{"formula": "organosilica glass (SiCOH) with Si:CH3 = 3:2 (model composition Si27C18O45H54)", "case": "reaction Si-CH3 + H2O → Si-OH + CH4 of one molecule with one Si-CH3 bond, initial state with the molecule next to the bond, one site chosen for a low-lying TS, bond length 1.83 Å, attacked Si neighbors: 3 O + 1 C, leaving C neighbors: 3 H + 1 Si, angles to the bond: 110°, 111°, 113°", "xc": "r²SCAN+rVV10", "remark": "the glass is a bond-switching model", "separation between the Si under attack and the departing C [Å]": 1.83, "r(Si_attacked–O_molecule) [Å]": 4.69, "distance between the attacking molecule's oxygen and the transferring hydrogen [Å]": 0.97, "C(leaving)–H(transferred) distance [Å]": 4.10}
{"formula": "amorphous InGaZnO4 of low density (5.24 g/cm³)", "case": "O atom (bonded to 1 In, 1 Ga and 1 Zn at 1.81 to 2.20 Å), defect-free, quenched sample 1", "xc": "r²SCAN with semicore states", "remark": "such values missed their lab check; a learned potential made the glass", "C_Q (e²qQ/h) of ¹⁷O [MHz]": 3.36}
{"formula": "3R-MoS2", "sg": "R3m", "case": "As_i", "xc": "r²SCAN+rVV10", "remark": "the spin is unsure; a lower state may be missing", "number of unpaired spins in charge state +3": 0.0, "number of unpaired spins in charge state +2": 1, "number of unpaired spins in charge state -1": 0.0, "μ_As in the PAW sphere at defect charge state q = +2 [μB]": 0.19}
{"formula": "reaction Rh(Cp)* → Rh* + (Cp)* on Rh(111) precovered with 7.9 CO per nm²", "case": "1.01 nm² of surface per periodic cell", "xc": "rev-vdW-DF2", "remark": "this method puts whole depositions too far uphill", "ΔE of reaction with adsorbates at infinite separation [eV]": 0.66}
{"formula": "dissociation of gaseous SbH2(NH2) into SbH2 and NH2", "xc": "PBE0-D3(BJ)//ωB97X-D3(BJ)", "remark": "not checked against measurements", "dissociation energy at 0 K [eV]": 2.48}
{"formula": "freestanding HfO2 membrane with (-101) faces and 8 cation layers, derived from the monoclinic P21/c polymorph", "case": "2 H2O(ads) per side per cell, cell area 35 Å²", "xc": "r²SCAN+rVV10", "remark": "the same calculation in HSE06 missed its lab check; sensitive to the arrangement of H; the k-mesh can miss a band edge", "IE from the bulk valence band edge (two-face mean) [eV]": 6.55}
{"formula": "SbCl2⁺ + Br + 2e⁻ channel in electron ionization of gaseous SbCl2Br", "xc": "CCSD(T)//ωB97X-D3(BJ)", "remark": "not checked against measurements", "E_th (thermochemical, 0 K) [eV]": 11.05}
{"formula": "Li2PdAl", "sg": "F-43m", "case": "orientation-averaged, single crystal, diffuse surface scattering (p = 0)", "xc": "PBEsol + a Boltzmann size-effect model", "remark": "not checked against measurements; its bulk resistivity comes from a calculation that missed its lab check", "resistivity at 295 K for a film thickness of 5 nm [μΩ·cm]": 14.8, "resistivity at 295 K for a film thickness of 10 nm [μΩ·cm]": 11.1, "resistivity at 295 K for a film thickness of 20 nm [μΩ·cm]": 9.10, "resistivity at 295 K for a film thickness of 50 nm [μΩ·cm]": 7.91}
{"formula": "amorphous mixed oxide of indium, gallium and zinc in the atomic proportions 3:1:2", "case": "In atom (bonded to 4 O and 1 H; to 5 O without the defect; 1.84 Å from the defect) at an O vacancy holding one H (charge +1; as H on metal; the missing O was bonded to 3 In and 1 Zn; nearest metals Zn at 1.7 Å, In at 2.2 Å, In at 2.5 Å, In at 2.6 Å and In at 3.4 Å)", "xc": "HSE06 on r²SCAN geometries", "remark": "such values missed their lab check, which had only other elements; a learned potential made the glass; includes a lasting rearrangement of the glass", "indium-115 quadrupolar coupling C_Q [MHz]": 189}
{"formula": "freestanding (11-20)-oriented film of wurtzite ZnO (P63mc, 11 cation layers thick)", "case": "without adsorbed species", "xc": "one-shot HSE06 on r²SCAN+rVV10 orbitals and geometries", "remark": "this method missed its lab check; the k-mesh can miss a band edge", "IE from the bulk valence band edge (two-face mean) [eV]": 7.32}
{"formula": "Cl_O in amorphous In-Ga oxide (In:Ga = 1:2)", "case": "at an O site with original bond lengths of 1.94 and 1.97 Å (Ga–O) and 2.19 Å (In–O)", "xc": "HSE06", "remark": "a learned potential made the glass; not checked against measurements; one site in one model", "O vacancy filling energy relative to ½Cl2 (q = 0 empty, q = +1 filled, E_F at the CBM, negative if exothermic) [eV]": -2.42, "O vacancy filling energy relative to ½Cl2 (q = +2 empty, q = +1 filled, E_F at the CBM, negative if exothermic) [eV]": -1.69}
{"formula": "amorphous Si3N4 with 4.3 NH2 and 4.3 NH per nm²", "case": "reaction N-H* + Ru(tmm)(CO)3 → N-Ru(CO)3(tmm·H)* (Ru(tmm)(CO)3 = tricarbonyl(trimethylenemethane)ruthenium) at a full inhibitor layer of 2,2,6,6-tetramethyl-3,5-heptanedione (enol) (bound by Hthd + NH2* → C11H19O2* + NH3; 1.7 per nm²), 1.16 nm² cell, gas at 10 Pa", "xc": "transition-state theory on rev-vdW-DF2//r²SCAN+rVV10", "remark": "not checked against measurements; from a constrained structure, not a true saddle; its edge-sharing tetrahedra may be unusually reactive; one patch of a glass that a learned potential made; the final products' energy is unknown; the slab has a lower form; with estimated vibrations", "common logarithm of the net per-site reaction rate in s⁻¹ at 150 °C, competition from other reactions ignored": -49.0, "common logarithm of the net per-site reaction rate in s⁻¹ at 250 °C, competition from other reactions ignored": -39.7, "common logarithm of the net per-site reaction rate in s⁻¹ at 350 °C, competition from other reactions ignored": -33.4}
{"formula": "bare Pt(111) surface", "case": "reaction Ru(tmm)(CO)3 → Ru(tmm)(CO)2* + CO* (Ru(tmm)(CO)3 = tricarbonyl(trimethylenemethane)ruthenium) at a full inhibitor layer of aniline (bound by aniline → aniline*; 1.8 per nm²), cell footprint 1.67 nm²", "xc": "r²SCAN+rVV10", "remark": "not checked against measurements; the inhibitors move aside, over an unknown barrier", "ΔE_r for forming the adsorbed products from the non-interacting reactants [eV]": -2.33}
{"formula": "gas-phase reaction Ti(C5Me5)(OiPr)3 → Ti(C5Me5)H(OiPr)2 + Me2CO", "xc": "PBE0-D3(BJ)", "imaginary frequency of the transition state (absolute value) [cm⁻¹]": 248, "C-H distance of the breaking bond at the TS [Å]": 1.855, "Ti-O distance of the breaking bond at the TS [Å]": 2.614, "d(Ti-H) of the forming bond in the transition state [Å]": 1.763}
{"formula": "amorphous SiO2 on an amorphous InGaZnO4 substrate", "case": "O atom (bonded to 2 Si at 1.62 to 1.63 Å with an angle of 132°; 5.6 Å into the amorphous SiO2 from the interface) in a stack", "xc": "r²SCAN ΔSCF on HSE06 geometries", "remark": "atoms' shifts narrowly missed their lab check; one small model of the interface; includes this model's interface dipole", "oxygen 1s binding energy minus its average over the interior of the amorphous InGaZnO4 layer [eV]": 1.91}
{"formula": "amorphous mixed oxide of indium, gallium and zinc in the atomic proportions 1:1:4", "case": "O atom (bonded to 2 Ga and 2 Zn; 3.24 Å from the defect) at an O vacancy (charge +2; the missing O was bonded to 1 In, 1 Ga and 2 Zn; nearest metals Ga at 2.0 Å, Zn at 2.1 Å, Zn at 2.6 Å, In at 2.7 Å and Zn at 3.2 Å)", "xc": "r2SCAN", "remark": "not checked against measurements; a learned potential made the glass; includes a lasting rearrangement of the glass; without the cell's charged background, about 0.2 eV higher per unit of positive charge; with the core hole its sign may differ", "O 1s binding energy shift without final-state effects, relative to the O average in the defect-free film [eV]": 1.21, "initial-state ΔBE(O 1s) vs. the same atom without the defect [eV]": -0.09}